We ran PBEsol on Ru$_3$PtNi$_2$ (P3m1) and found that its N(E) within ~0.2 eV of E$_F$ is 1.307 states/eV per atom, its spin polarisation near the Fermi level is -39.97 %, its largest atomic spin magnetic moment is 0.599 μ_B and its orbital magnetic moment of the most magnetic element is 0.047 μ_B.

We ran HSE06 on CO (F-43m) (remark: doubtful: it includes the strain energy of another functional's geometry) and found that its total-energy difference E − E_P213 is 3077 meV atom⁻¹.